DFT results

| crystal | symmetry | system | measured | method | remark | surface energy [J/m²] |
|---|---|---|---|---|---|---|
| Co$_{3}$Cu | P4/mmm | (110) face, 7.0 Å slab | - | MEAM (force field) | - | 1.95 |
| scheelite LiYF$_{4}$ | - | (001) face, 10.7 Å slab | - | optB88-vdW | doubtful: it includes the strain energy of another functional's geometry | 0.89 |
| Ag$_{8}$Al | I4/mmm | (001) face, 8.1 Å slab | - | PET-MAD-S 1.6 (machine-learned potential) | - | 1.06 |
| Cs$_{3}$K$_{2}$AuAs$_{2}$ | R$\bar{3}$m | (11$\bar{2}$0) face, 6.0 Å slab | - | r2SCAN+SOC | doubtful: it includes the strain energy of another functional's geometry | 0.23 |
| MgPd$_{5}$Ag$_{4}$ | P4/mmm | (110) face, 4.5 Å slab | - | r2SCAN+SOC | doubtful: it includes the strain energy of another functional's geometry | 1.25 |
| RbBrF$_{2}$ | R$\bar{3}$m | (11$\bar{2}$0) face, 9.1 Å slab | - | PET-MAD-S 1.6 (machine-learned potential) | - | 0.18 |
| Y2FeNiGe4 | Amm2 | (010) surface, 6.1 Å film | - | GGA-PBEsol | doubtful: the cells may differ in a second way, such as a distortion that only some of them made, so their differences needn't come from the stated change | 1.44 |
| Ba2CaAg2S4 | C2/m | (010) surface, 8.1 Å film | - | r2SCAN+SOC | doubtful: it includes the strain energy of another functional's geometry | 0.86 |
| MgCu$_{2}$Se$_{2}$ | R$\bar{3}$m | (11$\bar{2}$0) face, 3.9 Å slab | - | r²SCAN | - | 0.37 |
| Ca$_{2}$Ni$_{2}$Ga$_{3}$ | C2/m | (100) face, 8.9 Å slab | - | r²SCAN | - | 1.06 |
| ZnTe | P4$_{2}$/mnm | (100) face, 14.8 Å slab | ZnTe (F-43m): surface energy = 0.56 J/m² ((110) face, fracture energy, fracture experiments) | HSE | - | 0.16 |
| Zr2Pt2AlBi | I-42d | (110) surface, 8.9 Å film | - | optB88-vdW | doubtful: it includes the strain energy of another functional's geometry | 1.77 |
| SrCa$_{2}$Al | P4/mmm | (110) face, 5.3 Å slab | - | r²SCAN | - | 0.51 |
| NaGaAs | C2/m | (001) face, 7.1 Å slab | - | rVV10 | doubtful: it includes the strain energy of another functional's geometry | 0.32 |
| Mg$_{2}$YIn$_{3}$ | Cmmm | (100) face, 6.8 Å slab | - | PET-OMAD-S (machine-learned potential) | - | 0.80 |
| ZrBi | P4/nmm | (001) surface, 12.6 Å film | - | GGA-PBEsol | - | 0.33 |
| Sr$_{3}$Au$_{2}$Ga$_{4}$ | C2/m | (010) face, 6.7 Å slab | - | MACE-MPA-0 (machine-learned potential) | - | 0.75 |
| V$_{2}$In | I4/mmm | (110) face, 8.9 Å slab | - | r²SCAN | - | 1.96 |
| Au$_{2}$GeBi$_{2}$ | P$\bar{1}$ | (110) face, 7.7 Å slab | - | HSE12s | doubtful: it includes the strain energy of another functional's geometry | 0.32 |
| HfTiAuN | Cmcm | (001) surface, 8.6 Å film | - | TM | doubtful: it includes the strain energy of another functional's geometry | 2.10 |
| FeSi2 | P4/mmm | (001) surface, 10.2 Å film | - | r2SCAN+rVV10 | - | 2.55 |
| MnCoAlB$_{2}$ | Amm2 | (010) face, 7.2 Å slab | - | HSEsol | doubtful: it includes the strain energy of another functional's geometry | 1.88 |
| Sc8Te | P-62m | (10-10) surface, 7.2 Å film | - | r²SCAN | - | 1.41 |
| BaSiTe$_{3}$ | P$\bar{1}$ | (100) face, 16.9 Å slab | - | PBEsol+D3(BJ) | doubtful: it includes the strain energy of another functional's geometry | 0.33 |
| AgAl | Pmmn | (001) surface, 4.7 Å film | - | PET-OMat-S (machine-learned potential) | - | 1.04 |
| K$_{3}$CrH$_{6}$ | Fm$\bar{3}$m | (110) face, 5.9 Å slab | - | r²SCAN | - | 0.35 |
| MgCrF6 | P312 | (11-20) surface, 4.8 Å film | - | r²SCAN | - | 0.37 |
| ThNiAl | P-62m | (10-10) surface, 18.0 Å film | - | rVV10 | doubtful: it includes the strain energy of another functional's geometry | 1.62 |
| Zn$_{2}$SnSiAs$_{4}$ | I$\bar{4}$2m | (100) face, 14.2 Å slab | - | HISS | doubtful: it includes the strain energy of another functional's geometry | 0.92 |
| LaRhGe2 | Cmcm | (001) surface, 4.3 Å film | - | vdW-DF2 | doubtful: it includes the strain energy of another functional's geometry | 0.75 |
| WO$_{2}$ | Fm$\bar{3}$m | (110) face, 3.5 Å slab | - | OFR2 | doubtful: it includes the strain energy of another functional's geometry | 1.04 |
| Sc5Sb4S | I4/mmm | (110) surface, 11.4 Å film | - | DFT-LDA | doubtful: it includes the strain energy of another functional's geometry | 0.64 |